Simulation summary

Q: What does VASP (PBE) give for a 10 µm wurtzite AlN layer with a doping concentration of 5×10¹⁶ cm⁻³?
A: The reverse breakdown voltage is 2020 V, the log₁₀ J_tun at breakdown is -3.26 A/cm², the field at which an electron creates 10⁴ electron–hole pairs per centimetre travelled is 5.63 MV/cm and the Eth for impact ionization by holes is 5.59 eV.

Task: estimate the DFT code (PBEsol) result for Si: silicon with 1 C and 3 O added, and 1 Si removed, structure ee8270.
Answer: relative energy (starting structure = 0) -1.04 eV

Q: What does r²SCAN+rVV10 give for rhombohedral YNa₃Cl₆ in R3, #146?
A: The density ρ is 2.42 g/cm^3, the signed distance to the hull of all other phases (positive above) is 1 meV/atom and the atomisation energy per atom is 3.93 eV per atom.

Task: estimate the r²SCAN result for monoclinic SnPtSb in P2/m, #10.
Answer: V/N 24 A^3/atom

Task: estimate the r²SCAN+rVV10 result for trigonal Cu₂CaS₂ in P3̄m1, #164.
Answer: V/N 17 A^3/atom

Q: What does PBE give for the (10-11) surface of ThGa2 in P6/mmm?
A: The E_vac − EF is 3.9 eV.

Task: estimate the r²SCAN result for ThRe2B2 in Fddd.
Answer: calculated Eg 0.0 eV

Task: estimate the HSE06+D3 result for trigonal InCdIO₆ in P321, #150.
Answer: calculated minimum direct energy gap 2.53 eV, density ρ 6.68 g/cm^3 and signed distance to the hull of all other phases (positive above) 43 meV/atom